| Compound | Space group | Theory | Remark | Result |
|---|---|---|---|---|
| YPt2Ga2 | I4/mmm | DFT (PBE) | - | density 11.16 g/cm3; average nearest-neighbor distance ⟨dNN⟩ 2.634 Å; length of lattice vector a 4.137 Å; lattice constant c 10.75 Å; mean bond length between the Ga site and its 5 nearest neighbours 2.516 Å |
| Sr2CaGa3Sn3H3 | R3 | DFT (PBEsol) | - | density 5.236 g/cm3; length of lattice vector a 7.605 Å; lattice constant c 14.88 Å; mean bond length between the Sn site and its 3 nearest neighbours 2.651 Å |
| MnNiSb2 | P-3m1 | DFT (PBE) | not the ground state | density 7.913 g/cm3; average nearest-neighbor distance ⟨dNN⟩ 2.658 Å; length of lattice vector a 3.988 Å; lattice constant c 5.440 Å; mean bond length between the Sb site and its 6 nearest neighbours 2.675 Å |
| Pb2SrCaTi4O12 | I4/mmm | DFT-LDA | - | density 6.697 g/cm3; average nearest-neighbor distance ⟨dNN⟩ 2.078 Å; length of lattice vector a 5.453 Å; lattice constant c 15.43 Å; mean bond length between the Pb site and its 12 nearest neighbours 2.759 Å |